We ran DFT (LDA) on trigonal Ca1 Cd1 Sb2 Zn1 [P3m1] (+2% (0001) biaxial strain) and found that its density of states within about 0.2 eV of the Fermi energy is 0.065 states/eV per atom.

When orthorhombic O1 Te1 V1 [Pmn2_1] (lattice fixed to that of VOSe) is calculated with RPBE, the density of states within about 0.2 eV of the Fermi energy is 0.518 states/eV per atom, the spin polarization around the Fermi energy is 42.75 % and the maximum site-projected spin moment is 1.691 μ_B.

We ran DFT (LDA) on rhombohedral Ag2 I3 [R-3c] (under 4.5 GPa) (remark: doubtful: it relaxed to a cell whose proportions differ from the given one's by over 8%) and found that its density of states within about 0.2 eV of the Fermi energy is 0.877 states/eV per atom.

When orthorhombic C4 Nb1 Ta3 [Pmmm] (uniaxial strain ∥ [001]: -0.75%) is calculated with DFT (PBE) (remark: doubtful: the k-mesh, or the interpolation on it, may be too coarse), the density of states within about 0.2 eV of the Fermi energy is 0.319 states/eV per atom.

We ran PW91 on tetragonal K1 La1 Se6 Sn2 [P4/mmm] (remark: doubtful) and found that its density of states within about 0.2 eV of the Fermi energy is 0.365 states/eV per atom.

We ran BLYP on a 2D sheet of Hf1 Si1 Te1 (remark: doubtful) and found that its density of states within about 0.2 eV of the Fermi energy is 0.308 states/eV per atom.

We ran rev-vdW-DF2 on trigonal C3 Ge3 Sn2 [P3m1] (under 4 GPa) and found that its density of states within about 0.2 eV of the Fermi energy is 0.308 states/eV per atom.

We ran DFT (r2SCAN) on cubic Al1 Ni2 W1 [Fm-3m] and found that its density of states within about 0.2 eV of the Fermi energy is 0.587 states/eV per atom, its average Fermi velocity is 4.265 10⁵ m/s, its isotropic shear modulus μ (Hill approximation) is 58.41 GPa, its Hill Young's modulus EH is 161.6 GPa, its elastic constant C11 is 256.1 GPa and its elastic constant C12 is 218.0 GPa.

When orthorhombic C1 Ge3 Si2 [Imm2] (under 15 GPa) is calculated with revTPSS, the density of states within about 0.2 eV of the Fermi energy is 0.125 states/eV per atom.

We ran PW91 on rhombohedral Hf1 N4 Zr3 [R-3m] and found that its density of states within about 0.2 eV of the Fermi energy is 0.309 states/eV per atom.

When cubic Ag1 Pb1 [Pm-3m] is calculated with DFT (PBE), the density of states within about 0.2 eV of the Fermi energy is 0.368 states/eV per atom, the average Fermi velocity is 10.87 10⁵ m/s, the isotropic shear modulus μ (Hill approximation) is 6.67 GPa, the Hill Young's modulus EH is 19.23 GPa, the elastic constant C11 is 57.00 GPa and the elastic constant C12 is 52.00 GPa.

We ran PBE+U on hexagonal O2 Sn1 Zn1 [P-6m2] and found that its density of states within about 0.2 eV of the Fermi energy is 0.193 states/eV per atom and its average Fermi velocity is 5.143 10⁵ m/s.

We ran DFT (PBE) on rhombohedral N2 Nb3 [R-3m] (+2% (0001) biaxial strain) and found that its density of states within about 0.2 eV of the Fermi energy is 0.497 states/eV per atom, its E_strained − E_unstrained is 12.51 meV per atom and its mean in-plane normal stress in the tension-positive convention is 7.929 GPa.

We ran PW91 on orthorhombic Ge1 Si5 W3 [Fmm2] (remark: doubtful: the average over energy may be far from the value at the Fermi level itself, and can even change the other way) and found that its density of states within about 0.2 eV of the Fermi energy is 0.095 states/eV per atom.

We ran DFT (PBEsol) on L12 Pt3Zn [Pm-3m] (lattice fixed to that of Pt3Ag) and found that its density of states within about 0.2 eV of the Fermi energy is 0.981 states/eV per atom, its isotropic shear modulus μ (Hill approximation) is 65.06 GPa, its Hill Young's modulus EH is 175.1 GPa, its elastic constant C11 is 246.7 GPa, its elastic constant C12 is 160.9 GPa and its elastic constant C44 is 86.02 GPa.

We ran optB88-vdW on orthorhombic Ag1 Li1 P2 Y1 [Pmmm] (uniaxial strain ∥ [010]: +1%) and found that its density of states within about 0.2 eV of the Fermi energy is 0.361 states/eV per atom.